{"formula": "Ru(0001) (clean surface)", "case": "reaction HfCl4 → HfCl3* + Cl* at a full inhibitor layer of N,N-dimethylaniline (bound by PhNMe2 → C8H10N* + ½ H2; 1.9 per nm²), less one molecule per cell,, A = 1.57 nm² per cell", "xc": "r2SCAN+rVV10", "remark": "not checked against measurements; from a constrained structure, not a true saddle", "saddle-point energy relative to the isolated reactants [eV]": -3.25, "activation barrier from the adsorbed state [eV]": 0.06, "ΔE_TS, inhibited minus uninhibited surface, each at its best site [eV]": -0.43}
{"formula": "bare W(110)", "case": "reaction AlMe3 → AlMe2* + Me* (AlMe3 = trimethylaluminium) at a full inhibitor layer of butanethiol (bound by BuSH → C4H9* + S* + ½ H2; 2.7 per nm²), less one molecule per cell,, 1.48 nm² cell", "xc": "rev-vdW-DF2//r2SCAN+rVV10", "remark": "not checked against measurements; from a constrained structure, not a true saddle", "saddle-point energy relative to the isolated reactants [eV]": -1.66}
{"formula": "a-TiO2 slab with 4.1 surface OH per nm²", "case": "reaction O-H* + Ru(tmm)(CO)3 → O-Ru(CO)3(tmm·H)* (Ru(tmm)(CO)3 = tricarbonyl(trimethylenemethane)ruthenium) at a full inhibitor layer of aniline (bound by aniline + OH* → C6H6N* + H2O; 2.7 per nm²), A = 1.46 nm² per cell", "xc": "r2SCAN+rVV10", "remark": "not checked against measurements; an unconfirmed saddle; one patch of a glass that a learned potential made", "saddle-point energy relative to the isolated reactants [eV]": 0.73, "activation barrier from the adsorbed state [eV]": 1.65, "ΔE_TS, inhibited minus uninhibited surface, each at its best site [eV]": 0.44}
{"formula": "Mo(110) (clean surface)", "case": "reaction Mo(NMe2)4 → C8H23MoN4* + H* (by C-H scission; Mo(NMe2)4 = tetrakis(dimethylamido)molybdenum) at a full inhibitor layer of butanethiol (bound by BuSH → C4H9S* + ½ H2; 5.9 per nm²), less one molecule per cell,, A = 1.54 nm² per cell", "xc": "rev-vdW-DF2//r2SCAN+rVV10", "remark": "not checked against measurements; a higher saddle may lie on the way; an unconfirmed saddle", "saddle-point energy relative to the isolated reactants [eV]": 3.11, "ΔE_TS, inhibited minus uninhibited surface, each at its best site [eV]": 6.65}
{"formula": "Cu(111) (clean surface)", "case": "reaction RuO4 → RuO3* + O* at a full inhibitor layer of 3-hexyne (bound by hexyne → C6H9* + ½ H2; 2.7 per nm²), A = 1.48 nm² per cell", "xc": "rev-vdW-DF2//r2SCAN+rVV10", "remark": "not checked against measurements; the inhibitors move aside, over an unknown barrier", "saddle-point energy relative to the isolated reactants [eV]": -1.97, "activation barrier from the adsorbed state [eV]": 0.56, "ΔE_TS, inhibited minus uninhibited surface, each at its best site [eV]": -0.17, "reaction energy before product desorption, relative to the separated reactants [eV]": -2.19}
{"formula": "bare TiN(100)", "case": "reaction Mo(PhEt)2 → Mo(PhEt)* + PhEt* (Mo(PhEt)2 = bis(ethylbenzene)molybdenum) at a full inhibitor layer of ethanol (bound by EtOH → C2H5O* + ½ H2; 6.7 per nm²), less one molecule per cell,, 1.78 nm² cell", "xc": "rev-vdW-DF2//r2SCAN+rVV10", "remark": "not checked against measurements; from a constrained structure, not a true saddle", "saddle-point energy relative to the isolated reactants [eV]": 2.89, "activation barrier from the adsorbed state [eV]": 3.63, "ΔE_TS, inhibited minus uninhibited surface, each at its best site [eV]": 2.69}
{"formula": "NH2/NH-terminated amorphous Si3N4 (4.3 NH2/nm², 4.3 NH/nm²)", "case": "reaction N-H* + Ru(PhEt)(Et-chd) → N-Ru(Et-chd)(PhEt·H)* (Ru(PhEt)(Et-chd) = (1-ethyl-1,4-cyclohexadiene)(ethylbenzene)ruthenium) at a full inhibitor layer of acetylacetone (enol) (bound by Hacac + NH2* → C5H7O2* + NH3; 3.4 per nm²), A = 1.16 nm² per cell", "xc": "rev-vdW-DF2//r2SCAN+rVV10", "remark": "not checked against measurements; from a constrained structure, not a true saddle; its edge-sharing tetrahedra may be unusually reactive; one patch of a glass that a learned potential made; the slab has a lower form", "saddle-point energy relative to the isolated reactants [eV]": 7.42, "ΔE_TS, inhibited minus uninhibited surface, each at its best site [eV]": 6.37}
{"formula": "Si36O75H6 model of amorphous SiO2 with a 1:6 OH-to-Si ratio", "case": "reaction Si-OH + H2O → Si-OH + H2O of one molecule with one Si-OH bond, at one 1.62 Å bond in a linkage with Si–O–H angle 114°, chosen for a low saddle-point energy, nearest neighbours 4 O for the attacked Si and 1 H plus 1 Si for the leaving O", "xc": "PBE0-D3(BJ) on r2SCAN+rVV10 geometries", "remark": "barely checked against measurements; the glass is a bond-switching model; probably about 0.2 eV too low, to judge by coupled cluster on molecules; the highest of 2 saddles", "reaction barrier measured from the free molecule and the empty glass [eV]": 0.72, "transition-state energy above the molecule's lowest state beside the bond [eV]": 1.49}
{"formula": "amorphous SiO2 with 4.1 OH per nm²", "case": "reaction [C2H3O2]* + Mo(NtBu)2(NMe2)2 → NMe2* + [C2H3O2]Mo(NtBu)2(NMe2) (Mo(NtBu)2(NMe2)2 = bis(tert-butylimido)bis(dimethylamido)molybdenum) at a full inhibitor layer of acetic acid (bound by AcOH + OH* → C2H3O2* + H2O; 3.4 per nm²), 1.45 nm² cell", "xc": "HSE06-D3(BJ)//r2SCAN+rVV10", "remark": "not checked against measurements; from a constrained structure, not a true saddle; one patch of a glass that a learned potential made; the slab has a lower form", "saddle-point energy relative to the isolated reactants [eV]": 0.52, "activation barrier from the adsorbed state [eV]": 1.45}
{"formula": "a-Al2O3 slab with 7.2 surface OH per nm²", "case": "reaction [C2H5S2]* + MoO2Cl2 → Cl* + [C2H5S2]MoO2Cl at a full inhibitor layer of 1,2-ethanedithiol (bound by ethanedithiol + OH* → C2H5S2* + H2O; 2.7 per nm²), A = 1.11 nm² per cell", "xc": "HSE06-D3(BJ)//r2SCAN+rVV10", "remark": "not checked against measurements; an unconfirmed saddle; one patch of a glass that a learned potential made; the slab has a lower form", "saddle-point energy relative to the isolated reactants [eV]": -0.80, "activation barrier from the adsorbed state [eV]": 0.52}
{"formula": "hydroxylated monoclinic ZrO2 (-111) surface with a bridging OH density of 4.5 nm⁻²", "case": "reaction [C2H5O]* + HfCl4 → Cl* + [C2H5O]HfCl3* at a full inhibitor layer of ethanol (bound by EtOH + OH* → C2H5O* + H2O; 4.5 per nm²), A = 1.33 nm² per cell", "xc": "r2SCAN+rVV10", "remark": "not checked against measurements; from a constrained structure, not a true saddle", "saddle-point energy relative to the isolated reactants [eV]": -0.59}
{"formula": "a-HfO2 slab with 6.7 surface OH per nm²", "case": "reaction O-H* + HfCp(NMe2)3 → O-Hf(C5H5)(NMe2)2* + HNMe2 (HfCp(NMe2)3 = (cyclopentadienyl)tris(dimethylamido)hafnium) at a full inhibitor layer of HCOOH (bound by HCOOH + OH* → CHO2* + H2O; 6.7 per nm²), less one molecule per cell,, A = 1.19 nm² per cell", "xc": "HSE06-D3(BJ)//r2SCAN+rVV10", "remark": "not checked against measurements; a lower path may exist; a surface atom is drawn up, over an unknown barrier; one patch of a glass that a learned potential made; other bonds change too; the top may be a constrained point on the way into the layer", "saddle-point energy relative to the isolated reactants [eV]": 1.16, "ΔE_TS, inhibited minus uninhibited surface, each at its best site [eV]": 2.91}